Simulation summary

Q: What does r²SCAN+rVV10 give for one S atom on free-standing monolayer 1H-WS2 with one S vacancy in the upper face (from-above landing site)?
A: The height above the sheet's mid-plane is 1.56 Å, the on-site magnetic moment of S within the PAW radius is 0.00 Bohr magnetons, the minimum guest-to-sheet sulfur–tungsten distance r_min is 2.41 Å, the maximum displacement d_max of any atom in the sheet is 0.14 Å and the total magnetic moment μ_tot (spin contribution) is 0.00 Bohr magnetons.